Formula	Space group	System	Method	Remark	Result
SiC	P63mc	interstitial N at the Si core of the basal 30° Shockley partial, 4H polytype, Burgers vector 1/3⟨1-100⟩, line along ⟨11-20⟩, glide plane (0001), core structure: glide set, with its core atoms paired along the line, one defect per 12.3 Å of line	HSE06 on r²SCAN geometries	the same calculation in r2SCAN missed its lab check in Si	binding energy to the dislocation (positive if they attract, Fermi level 0.72 eV above the valence band) 2.84 eV; binding energy to the dislocation (positive if they attract, Fermi level 2.96 eV above the valence band) 1.99 eV
HfZrO4	P-1	Ce on Hf's site, an ordered alloy	HSE06	this charge state isn't settled	distance from the Ce atom to its nearest neighbour, O (charge +2) 2.11 Å; displacement of the Ce atom from the lattice site (charge +2) 0.14 Å
clean GaN(10-10) surface	-	C atom (bonded to H, 2 C and Ru; C-C 1.42 to 1.52 Å, C-Ru 2.23 Å; one of 2 alike) of intact adsorbed RuCp2, adsorbed at a surface density of 1.01 × 10¹⁴ per cm²	r²SCAN ΔSCF on r²SCAN+rVV10 geometries	its lab check passed, but had no case like this; partly dissociated, with a bond stretched by over 18%	core-level C 1s binding energy (from the vacuum level of the adsorbate-free surface, calibrated to one measured line) 288.83 eV
NbC	Fm-3m, No. 225	point defect Os_Nb, chemical potentials bounded by the elemental phases or spontaneous vacancy formation, competing compounds not considered	r2SCAN	not checked against measurements	solution energy (Nb-rich, Os from bulk Os) 2.49 eV; solution energy (C-rich, Os from bulk Os) 2.43 eV
clean molybdenum (110) surface	-	ordered monolayer of C6H6O (R-OH → RO* + ½ H2, R = phenyl), molecules packed at 4.77 per nm², 2 to a cell	r²SCAN+rVV10 on rev-vdW-DF2 geometries	this kind of calculation missed its lab check; such changes were mostly too negative	change in work function on coating -1.60 eV
a-InZnO (In:Zn = 1:2)	-	O atom (neighbours Zn at 1.92 Å (which has 3 O), Zn at 1.93 Å (4 O), Zn at 1.97 Å (4 O), Zn at 2.13 Å (5 O); 3.31 Å from the defect) at an O vacancy (charge +2; the missing O was bonded to 1 In and 3 Zn; nearest metals Zn at 2.3 Å, In at 2.4 Å, Zn at 2.8 Å, Zn at 2.9 Å and Zn at 3.0 Å)	r2SCAN	not checked against measurements; a learned potential made the glass; without the cell's charged background, about 0.2 eV higher per unit of positive charge; with the core hole its sign may differ	initial-state O 1s binding-energy shift (relative to its element's mean in the defect-free film) 0.46 eV; initial-state O 1s binding-energy shift (relative to the same atom without the defect) 0.75 eV
Si3N4 on the polar faces of Al0.25Ga0.75N	-	N atom (bonded to 1 H at 1.01 Å and 3 Ga at 1.95 to 1.96 Å; bonded to the added H; 4.0 Å into the Al0.25Ga0.75N from the interface at the metal face (0001) of Al0.25Ga0.75N) at interstitial H (charge +1; 3.9 Å into the Al0.25Ga0.75N from the interface at the metal face (0001) of Al0.25Ga0.75N) in a stack	HSE06 ΔSCF	atoms' shifts narrowly missed their lab check; one small model of the interface	core-level N 1s binding-energy shift (relative to the mean line inside the Al0.25Ga0.75N without the defect) 1.35 eV
clean (2 × 1) Si(001) surface	-	band of the antisymmetric Ge-H stretch of GeH3 bonded to Si (one mode per cell) at the reacting site after the step GeH4(g) → GeH3* + H* (at the two atoms of one dimer (bare Si and bare Sn)), lateral cell size 2.4 nm²	PBEsol	the product may have lower forms	harmonic wavenumber 2088 cm-1
(110)-oriented BaTiO3 surface	P4mm, No. 99	tetragonal perovskite structure, 16.8 Å slab, a cut that shares one atomic plane's atoms between the two sides, with O outermost on both sides, reconstructed in a cell of 6.96 × 6.96 Å at 107°	r2SCAN	in r2SCAN the structure is unstable, or nearly so, even before it's strained; may depend on the slab's thickness; may be a surface state	depth of the highest filled level below the vacuum level 6.23 eV
a-InZnO (In:Zn = 1:3)	-	Zn atom (bonded to 4 O; 3.83 Å from the defect) at an O vacancy (charge 0; the missing O was bonded to 1 In and 3 Zn; nearest metals In at 1.7 Å, Zn at 1.8 Å, Zn at 2.1 Å, Zn at 2.5 Å and In at 3.3 Å)	r2SCAN	not checked against measurements; a learned potential made the glass; it may ionize in a larger cell; with the core hole its sign may differ	initial-state Zn 1s binding-energy shift (relative to its element's mean in the defect-free film) -0.16 eV; initial-state Zn 1s binding-energy shift (relative to the same atom without the defect) 0.01 eV
GeS2 glass	-	reaction S-S + HBr → S-Br + H-S of one molecule with one S-S bond, at one 2.06 Å bond picked as typical, with the attacked S bonded to 1 S and 1 Ge, and the leaving S to 1 S and 1 Ge at an angle of 94° to the bond, at the transition state	r²SCAN+rVV10	a learned potential made the glass	imaginary wavenumber with the rest of the glass held still 41 cm-1; distance from the attacked S to the leaving S 2.13 Å; distance from the attacked S to the molecule's Br 2.69 Å; distance from the molecule's Br to the transferred H 3.74 Å; distance from the leaving S to the transferred H 1.36 Å
the gas-phase dissociative electron attachment e⁻ + SbMe2(NEt2) → SbMe2 + NEt2⁻	-	-	CCSD(T)//ωB97X-D3(BJ)	not checked against measurements	thermochemical threshold energy at 0 K 1.53 eV
C	P6_3/mmc, No. 194	graphite-like structure, [2-1-10] tensile loading, zero lateral and shear stresses	r²SCAN+rVV10	-	gap between the layers (at 37.5% tensile strain) 3.173 Å
β-Si3N4(0001) with 6.0 NH2 and 6.0 NH per nm²	-	reaction N-H* + Ta(OEt)5 → N-Ta(OEt)4* + EtOH (first ligand exchange), 1.50 nm² cell	HSE06-D3(BJ)//r²SCAN+rVV10 with a ωB97M-V cluster correction	r2SCAN+rVV10 missed its lab check on barriers	activation barrier (from the adsorbed state) 0.95 eV; transition-state energy (relative to the separated reactants) -0.59 eV; reverse barrier (from the adsorbed products) 0.33 eV; overall barrier (largest rise from any state to a later one, desorption included) 1.18 eV
reaction [Ru(CH2N5)(H2O)5]⁺(aq) ⇌ [Ru(CH2N5)(OH)(H2O)4](aq) + H⁺(aq)	-	ligand, in any protonation state: 5-aminotetrazolate	LC-ωPBE-D3(BJ)/SMD//B3LYP-D4 with no outer waters and a literature proton hydration energy	the same calculation in ωB97M-V/SMD missed its lab check; the method's mean absolute error on like measurements is 4.1 log units	pKa at 25 °C 13.4
bare TiN(100)	-	surface Ti atom (bonded to 5 N, and to C of the adsorbate; 0.1 Å below the adsorbate-free surface's top heavy atom) beside the adsorbed product of the step W(CO)6 → W(CO)5* + CO*, coverage 0.86 per nm²	RPBE ΔSCF on r²SCAN+rVV10 geometries	its lab check passed, but had no case like this; the program warned about the relaxation's electronic state; its calibration, in a metal, may not carry over; the product may have lower forms	core-level Ti 2p3/2 binding energy (from the Fermi level, calibrated to one measured line) 454.66 eV
P-covered Ni2Al3(10-11) surface with Al termination (atomic P adlayer)	-	simulation cell of 1.21 nm² in the surface plane	optB88-vdW//rev-vdW-DF2	not checked against measurements	mean formation energy per adsorbate (0.8 per nm², against PH3(g) and H2(g)) -2.07 eV; mean formation energy per adsorbate (2.5 per nm², against PH3(g) and H2(g)) -2.04 eV; mean formation energy per adsorbate (4.1 per nm², against PH3(g) and H2(g)) -1.98 eV; mean formation energy per adsorbate (5.0 per nm², against PH3(g) and H2(g)) -1.68 eV; mean formation energy per adsorbate (6.6 per nm², against PH3(g) and H2(g)) -1.25 eV; mean formation energy per adsorbate (8.3 per nm², against PH3(g) and H2(g)) -1.02 eV
OH-terminated amorphous InGaZnO4 (6.9 OH nm⁻²)	-	reaction O-H* + SiH2Cl2 → O-SiH2Cl* + HCl (first ligand exchange), periodic cell with a 1.16 nm² cross section	HSE06-D3(BJ)//r²SCAN+rVV10	not checked against measurements; one patch of a glass that a learned potential made	adsorption energy before reaction (negative if bound) -1.13 eV; reaction energy (from the separated reactants to the separated products) -0.51 eV; reaction energy (from the separated reactants to the separated products, at the best site found) -0.70 eV; reaction energy (from the separated reactants to the adsorbed products, before desorption) -1.07 eV; desorption energy of the gaseous product 0.55 eV
bilayer of HfSSe (S-Hf-Se from the bottom) on HfSSe (Se-Hf-S from the bottom) in AcB CaB stacking	-	sites labeled bottom to top, uppercase for anions and lowercase for cations	r²SCAN+rVV10	not checked against measurements	valence band maximum relative to the vacuum above (at Γ) -6.144 eV; share of the valence band maximum on layer 1 from the bottom 40 %; share of the valence band maximum on layer 2 from the bottom 60 %; conduction band minimum relative to the vacuum above (at M) -5.051 eV; share of the conduction band minimum on layer 1 from the bottom 66 %; share of the conduction band minimum on layer 2 from the bottom 34 %
amorphous indium gallium zinc oxide with an atomic ratio of In:Ga:Zn = 1:3:2	-	O atom (bonded to 1 In, 1 Ga and 2 Zn; 3.81 Å from the defect) at an O vacancy (charge 0; the missing O was bonded to 1 Ga and 3 Zn; nearest metals Zn at 1.2 Å, Ga at 1.4 Å, Zn at 3.0 Å, Zn at 3.2 Å and Ga at 3.2 Å)	HSE06 on r²SCAN geometries	such values missed their lab check; a learned potential made the glass; includes a lasting rearrangement of the glass	quadrupole coupling C_Q of ¹⁷O -1.85 MHz
YAl3N4	Cm, No. 8	point defect Pt_Al, ordered alloy, Wyckoff position 2a, coordinated by 4 N at an average distance of 1.95 Å	DD-RSH-CAM	a further charge may be stable	highest stable charge 3 e; lowest stable charge -3 e
Rh	Fm-3m, No. 225	Br randomly substituted for Rh, 5.8 for every 100 atomic sites of the perfect crystal	PBEsol	-	shortest distance from Br to the nearest Br 3.01 Å; shortest distance from Br to the nearest Rh 2.46 Å; shortest distance from Rh to the nearest Rh 2.58 Å
Ca single atom + V_Se(top) in free-standing 1H-WSe2 monolayer	-	as adsorbed, incident from above	r²SCAN+rVV10	this method missed its lab check	height above the sheet's mid-plane 2.51 Å
a-InGaO (In:Ga = 3:1)	-	In atom (bonded to 6 O; 3.14 Å from the defect) at interstitial H (charge -1; as H on metal; nearest metals In at 1.8 Å, In at 1.9 Å, Ga at 2.8 Å, In at 3.1 Å and In at 3.4 Å)	LAK on r²SCAN geometries	such values missed their lab check, which had only other elements; a learned potential made the glass; usually not the lowest form at this charge	quadrupole coupling C_Q of ¹¹⁵In -120 MHz